| Formula | Symmetry | System | Method | Calculated E_g^dir [eV] | experiment |
|---|---|---|---|---|---|
| 3R-MoSe2 | R3m | +1.2% biaxial strain in the (0001) plane | DD-RSH-CAM | 1.731 | unstrained MoSe2 (P63/mmc): smallest direct gap 1.55 eV (single crystal, 300 K, A exciton transition energy, exciton binding not added, piezoreflectance) |
| Cu2CdO4 | I41/amd | - | hybrid DFT (HSE06) | 2.711 | - |